Computed values

Calculations on monoclinic HfMoO4 (C2/m) with r²SCAN+U yield an average volume per atom of 12.1 Å³/atom.